Simulation summary

Ag5NiSn2 [Pmmn] (+1.6% biaxial strain in the (100) plane) was studied in PBEsol, where its longest distance from Ag to its first shell of neighbours equals 3.164 Å and its strain normal to the (100) plane equals -1.728 %. Mg1 Zr1 [R-3m] was studied in LDA, where its lowest optical phonon at the zone centre (negative if imaginary) equals 110.0 cm⁻¹. Within SevenNet-l3i5 (machine-learned potential), FeNi [Pmmn] (remark: doubtful: it relaxed to a cell whose proportions differ from the given one's by over 8%) is found to have an energy of formation of -0.06 eV per atom. Ge1 Ir2 Pt2 Si3 [Pm] was studied in PBE, where its volume equals 15.3 Å³ per atom. Within PBEsol, Al3 Ga1 In2 P6 [P-4m2] is found to have a lattice constant a of 3.956 Å, a lattice constant c of 16.80 Å, a density of 3.575 g/cm³, a mean distance to the nearest neighbour of 2.400 Å, a shortest distance from Ga to its first shell of neighbours of 2.385 Å and a longest distance from Ga to its first shell of neighbours of 2.385 Å. MgCd2ZnTe4 [Pm] (at 3 GPa) was studied in PBEsol, where its hole mass (harmonic mean over directions) equals 0.235 m_e. Within SevenNet-l3i5 (machine-learned potential), Pd3NiSi8 [Cmmm] is found to have a lowest optical phonon at the zone centre (negative if imaginary) of 39.07 cm⁻¹. Mg1 O5 Sn2 [Cmcm] (uniaxially strained by +2% along [010], zero transverse strain) was studied in MACE-MPA-0+D3(BJ) (machine-learned potential), where its energy relative to the unstrained cell equals 4.041 meV/atom and its uniaxial stress, positive in tension equals 4.834 GPa.